[TASK on r²SCAN geometries] O-substituted GaAlAs2 (P-4m2, 3.12% of As atoms replaced, dopant density 6.8×10²⁰ cm⁻³), ordered alloy, periodic array of neutral dopants, at the undoped r2SCAN lattice, site symmetry m, no spin-orbit coupling (remark: not checked against measurements; another form is close in energy, and other methods may prefer it): O contribution to the conduction band minimum = 0.5 %, CB edge exchange splitting (minority spin minus majority spin) = -0.067 eV